Calculated properties

In the lab, unstrained Fe0.8Ni0.2 (alloy) shows a saturation moment per atom of 2.22 μB. Calculations on Fe4Ni in Fmmm (-2% biaxial strain in the (001) plane) with PBEsol yield a total magnetic moment per atom of 1.85 μ_B/atom.
With HSE06@PBE, we obtain for ordered ZnS0.4Se0.4Te0.2 in #44 a theoretical direct band gap of 1.872 eV.
With PET-OMat-S (machine-learned potential), we obtain for In3P2As in #44 (+1.5% uniaxial deformation along [100]) a volume of 27.7 Å³ per atom.
With PBE, we obtain for Hf2CoPt3Si4 in #115 (+1.5% (001) biaxial strain) a total magnetic moment per atom of 0.08 μ_B/atom.